O7 Sc1 Si2 Y1 (space group No. 5)
functional: MACE-MPA-0 (machine-learned potential)
bulk modulus: 141 GPa

In5P3Sb2 (space group I-4m2)
functional: SevenNet-0 (machine-learned potential)
bulk modulus: 43 GPa

Al1 Ga1 N3 Y1 (space group No. 8)
functional: MACE-MPA-0 (machine-learned potential)
bulk modulus: 149 GPa

WNi3GeSi3 (space group Pm)
functional: MACE-MPA-0 (machine-learned potential)
remark: doubtful: it relaxed to a cell whose proportions differ from the given one's by over 8%
bulk modulus: 166 GPa

Cd1 Se1 Sn1 Te1 (space group No. 5)
functional: PET-OMAD-S (machine-learned potential)
bulk modulus: 44 GPa

Co3 Pt4 Sn4 (space group No. 156)
functional: SevenNet-0 (machine-learned potential)
bulk modulus: 142 GPa

chalcopyrite MgSiP₂
functional: PW91
bulk modulus: 70 GPa

Co1 Cu7 (space group No. 47)
functional: PET-OMat-S (machine-learned potential)
bulk modulus: 149 GPa

MnSe (space group I-4m2)
functional: PBE
bulk modulus: 49 GPa

Cd1 Ir3 N1 (space group No. 221)
functional: PET-OMat-S (machine-learned potential)
bulk modulus: 233 GPa

hcp Cu
functional: PET-OMat-S (machine-learned potential)
bulk modulus: 143 GPa
observed: Cu (Fm-3m): bulk modulus = 131 GPa

zinc-blende CdTe
functional: r2SCAN
bulk modulus: 41 GPa
observed: bulk modulus = 42.5 GPa (zincblende, ultrasonic)

Co2 Cr1 P2 Re1 (space group No. 31)
functional: PET-OMat-S (machine-learned potential)
bulk modulus: 235 GPa

LuH2Cl (space group P6/mmm)
functional: PBEsol
bulk modulus: 67 GPa

Zn2InGaAl2O8 (space group Pm)
functional: MACE-MPA-0 (machine-learned potential)
bulk modulus: 169 GPa

Hg1 Pb1 S2 (space group No. 160)
functional: rev-vdW-DF2
bulk modulus: 39 GPa

HgIn2As2Br2 (space group C2)
functional: MACE-MPA-0 (machine-learned potential)
remark: doubtful: it relaxed to a cell whose proportions differ from the given one's by over 8%
bulk modulus: 12 GPa

Pt1 S4 Zr1 (space group No. 12)
functional: PET-OMAD-S+D3(BJ) (machine-learned potential)
bulk modulus: 46 GPa

O6 Pb1 Sn1 Ti2 (space group No. 99)
functional: MACE-MPA-0 (machine-learned potential)
remark: doubtful: it relaxed to a cell whose proportions differ from the given one's by over 8%
bulk modulus: 68 GPa

rock-salt LaAs (space group No. 225)
functional: PBEsol
bulk modulus: 71 GPa
observed: bulk modulus = 92 GPa

bcc Co
functional: SevenNet-0 (machine-learned potential)
remark: doubtful: the cell is unstable against strain in DFT
bulk modulus: 84 GPa
observed: Co (P63/mmc): bulk modulus = 199 GPa

CsCl-type LiPb
functional: r2SCAN
bulk modulus: 35 GPa

wurtzite GaAs (space group No. 186)
functional: Tersoff (force field)
bulk modulus: 74 GPa
observed: GaAs (F-43m): bulk modulus = 78 GPa (single crystal, undoped, ultrasound)

Cd2 Mg2 Se3 Te1 (space group No. 156)
functional: SevenNet-0+D3(BJ) (machine-learned potential)
bulk modulus: 47 GPa

F6 Na1 Sb1 (space group No. 225)
functional: PBEsol
bulk modulus: 21 GPa

diamond-cubic Ge (space group No. 227)
functional: WC
bulk modulus: 68 GPa
observed: bulk modulus = 76 GPa (diamond)

ordered Sn₀.₈Ge₀.₂Se₂ (space group No. 164)
functional: MACE-MPA-0+D3(BJ) (machine-learned potential)
bulk modulus: 27 GPa

Hf1 O8 Si2 Sn1 (space group No. 47)
functional: PBE
bulk modulus: 214 GPa

C3 N3 Ta5 V1 (space group No. 44)
functional: PET-OMat-S (machine-learned potential)
bulk modulus: 281 GPa

ordered AlP₀.₇₅As₀.₂₅ (space group No. 8)
functional: PBEsol
bulk modulus: 83 GPa

GeBi2Te4 (space group R-3m)
functional: rVV10
bulk modulus: 35 GPa

InAl2AsBi2 (space group Cm)
functional: PBE
bulk modulus: 42 GPa